Computed values

crystal, case, functional, remark, "log10 of the fractional coverage of physisorbed or chemisorbed intact molecules in equilibrium with the gas at 250 °C, not counting reactions"
"HfO2(-111) (monoclinic, hydroxylated, terminal OH 2.3/nm², bridging OH 2.3/nm²)", "bis(ethylcyclopentadienyl)ruthenium adsorbed on a full inhibitor layer of aniline (bound by aniline + OH* → C6H6N* + H2O; 4.6 per nm²), less one molecule per cell,, 1.31 nm² cell, gas at 10 Pa", transition-state theory on r2SCAN+rVV10, not checked against measurements; with estimated vibrations, -7.3